Computed values

At the RPBE + defect scattering theory level, Ta2Si (I4/mcm) (remark: not checked against measurements; spin-orbit coupling would change it) shows a Δρ0 per at.% excess Si, Si_Ta antisite-compensated, dilute limit of 34.4 micro-ohm cm.

According to PBEsol + defect scattering theory, WSi2 (tungsten disilicide) (I4/mmm) (remark: not checked against measurements; only the initial slope, as a whole at.% may add far less) has a ρ0 per at.% excess Si (dilute limit, W vacancies) of 108 micro-ohm cm.